HSE06 on r²SCAN geometries gives a Ga atom (bonded to 4 O; 2.71 Å from the defect) at an O vacancy with one H 3.7 Å away (charge -1; as H on metal; the missing O was bonded to 1 In, 1 Ga and 2 Zn; the metals nearest to the vacant site are Zn at 1.6 Å, In at 2.0 Å, In at 2.2 Å, Zn at 2.3 Å and Ga at 3.0 Å) in a-InGaZnO (In:Ga:Zn = 4:2:3) (remark: such values missed their lab check; a learned potential made the glass; it may ionize in a larger cell; metals trap two of the electrons, and in HSE06 such forms are almost never as stable as charge +1) a nuclear quadrupole coupling constant C_Q of ⁷¹Ga of 21.0 MHz.
PBEsol (partly with r²SCAN force constants) + T-matrix predicts that Ni substituting for Si in 4H-SiC (polytype 4H, Si h-site, defect charge -2, spin 2S = 2) (remark: not checked against measurements; the defect's scattering is probably a little low; a charged defect's resonance can depend on the cell's size; leaves out scattering by the defect's spin or reorientation; from a small supercell, whose images affect the defect strongly; the force constants are rough; sensitive to a small gap between the defect's levels) has a lowest-lying phonon scattering resonance frequency, phase-shift derived, sharp or broad of 2.0 THz.
PBEsol on HSE06 geometries gives a Si dangling bond (backed by one Ge, one O and one Si) with added F (charge 0; 0.2 Å into the amorphous SiO2 from the Si0.5Ge0.5/SiO2 interface at the channel's lower face; nearest its centre are F at 0.8 Å, Si at 0.8 Å and O at 2.0 Å) in a stack of HfO2/SiO2 gate stack on Si0.5Ge0.5(001) biaxially strained to Si (remark: atoms' shifts narrowly missed their lab check; one small model of the interface; the alloy is an ordered stand-in) a defect-induced O 1s XPS binding energy shift in the initial-state approximation, averaged over 2 atoms located 3.9 Å from the center of the defect of -0.05 eV, a defect-induced Si 2p XPS binding energy shift in the initial-state approximation, averaged over 2 atoms located 4.1 Å from the center of the defect of 0.02 eV, an initial-state Si 2p binding energy shift due to the defect, for a single atom 4.2 Å from the defect centre of 0.02 eV, an initial-state O 1s binding energy shift due to the defect, for a single atom 4.2 Å from the defect centre of 0.01 eV, an initial-state Si 2p binding energy shift due to the defect, for a single atom 4.3 Å from the defect centre of -0.05 eV and a defect-induced Ge 2p XPS binding energy shift in the initial-state approximation, averaged over 2 atoms located 4.3 Å from the center of the defect of 0.01 eV.
LAK on r²SCAN geometries gives an In atom (bonded to 6 O; 3.95 Å from the defect) at an O vacancy with one H 2.7 Å away (charge -1; as H on metal; the missing O was bonded to 2 In and 1 Ga; the metals nearest to the vacant site are In at 1.5 Å, Ga at 1.7 Å, In at 2.9 Å, Zn at 3.2 Å and In at 3.3 Å) in a-InGaZnO (In:Ga:Zn = 3:1:1) (remark: such values missed their lab check, which had only other elements; a learned potential made the glass; metals trap two of the electrons, and in HSE06 such forms are almost never as stable as charge +1; includes a lasting rearrangement of the glass) a ¹¹⁵In quadrupolar coupling constant C_Q of 147 MHz.
GGA-PBEsol gives randomly placed Hf atoms on Mo sites in Mo (Im-3m) (12.0 per 100 lattice sites) a typical dNN(Hf–Hf) of 2.99 Å, a typical shortest Hf–Mo distance for each Hf atom of 2.73 Å and a typical dNN(Mo–Mo) of 2.67 Å.
r²SCAN gives a freestanding 1.12 nm thick membrane with (110) surface orientation, made of W (Im-3m) (slab of 5 atomic layers, ordered F adlayer (7 atoms/nm²) on the top surface, 300 K, transport along [1-1-1], projected onto atomic spheres) a ballistic conductance projected onto the F adsorbate, normalized to the total of 1.9 %, a G_layer/G_total (ballistic, layer 1 from the top) of 27.2 %, a G_layer/G_total (ballistic, layer 2 from the top) of 14.1 %, a G_layer/G_total (ballistic, layer 3 from the top) of 13.8 %, a G_layer/G_total (ballistic, layer 4 from the top) of 13.5 % and a G_layer/G_total (ballistic, layer 5 from the top) of 29.5 %.
harmonic transition-state theory on RPBE//rev-vdW-DF2 gives the reaction CH3* → CH2* + H* on Al-terminated D023-ZrAl3(110) a log10(k1/s⁻¹), forward step, T = 200 °C of -1.8, a log10(k1/s⁻¹), forward step, T = 300 °C of 0.6, a log10(k1/s⁻¹), forward step, T = 400 °C of 2.3 and a log10 of the reverse rate coefficient in s⁻¹ per surface site at 300 °C, for unit coverages of the reacting species of 0.4.
LDA predicts that a bilayer of MoSSe (S-Mo-Se from the bottom) on MoSSe (Se-Mo-S from the bottom) in AbA BcB stacking (at -4% biaxial strain, sites lettered from the bottom, anions in capitals) (remark: not checked against measurements) has an interlayer distance between facing atomic planes of 2.919 Å, an electrostatic potential difference (vacuum above minus vacuum below) of -84.3 mV, an interlayer shear mode of rigid layers of 22.3 cm-1, an interlayer breathing mode frequency in the rigid-layer approximation of 32.4 cm-1, an energy difference between the two topmost valence bands at K of 86 meV and an interlayer electrostatic potential difference (top minus bottom, averaged over each layer's atoms) of -80.3 mV.
HSE06 on r²SCAN geometries gives 3C-SiC (F-43m) containing 1.5×10²¹ cm⁻³ of substitutional Se_C (3.12% of the C sublattice) (periodically repeated neutral dopants, lattice constants fixed at the undoped r2SCAN values, no SOC) (remark: not checked against measurements) an electron Fermi energy (EF − Ec) from the unperturbed host band structure at the same carrier concentration of 0.983 eV and a density of states at EF with the host bands unperturbed and EF shifted to give the same electron concentration of 5.4e+21 per eV per cm³.
r²SCAN+rVV10 gives the band of the skeletal bend at CH bonded to two C and Ir (mixed with the bend of CH bonded to two C and Ir; skeletal bend at Ir bonded to two C and 9 Ir; the highest in wavenumber of 4 such; 2 modes per cell) at the reacting site after the step RuCp2 → Ru(C5H5)* + C5H5* on Ir(111) (clean) (cell area 1.0 nm²) (remark: such values missed their lab check in r2SCAN+rVV10; the product may have lower forms) an ω_harm (intensity-weighted mean) of 774 cm-1.
r²SCAN+rVV10 gives CO on α-quartz SiO2(10-10) with 7.6 vicinal OH nm⁻² (non-dissociative adsorption, θ = 0.76 nm⁻²) a total Bader charge summed over the adsorbate atoms, net of nuclear charge of 0.02 e and a change in vacuum level on adsorption of -0.21 eV.
r²SCAN molecular dynamics gives the recoil ejection of SiH from the surface of hydrogen-terminated silicon (111) surface with one H on each topmost atom (one trajectory following a 10.3 eV kick to the entire SiH group, 50° from the outward normal at a random open azimuth, 3 Si-Si bonds to the surface, Si 1.50 Å beneath the uppermost atom, cell area 1.15 nm², 0 K) a force on the SiH group directed back towards the surface at 9.97 fs of 1.57 eV/Å, a force on the SiH group directed back towards the surface at 21.55 fs of 2.75 eV/Å, a force on the SiH group directed back towards the surface at 34.84 fs of 1.72 eV/Å, a force on the SiH group directed back towards the surface at 53.13 fs of 0.38 eV/Å, a force on the SiH group directed back towards the surface at 72.89 fs of -0.57 eV/Å and a force on the SiH group directed back towards the surface at 92.88 fs of 0.55 eV/Å.